Simulation summary

According to HSE06 on r²SCAN+rVV10 geometries, an m-HfO2 (-101) slab in vacuum (P21/c, 8 cation layers) (NH substituted for O on both faces, 1 per face per 35 Å² cell) (remark: not checked against measurements; sensitive to the arrangement of H) has an abs. face-to-face vacuum-level offset of 0.01 eV and an ionisation energy change ΔIE from the bare film (bulk band-edge reference, two-face average) of -0.65 eV.
According to ωB97X-D3(BJ), gaseous TaOCl⁻ (doublet, anion of: chlorooxotantalum) has an interatomic distance d(Ta-O) of 1.732 Å, an interatomic distance d(Ta-Cl) of 2.401 Å and a θ(Cl–Ta–O) of 128 degrees.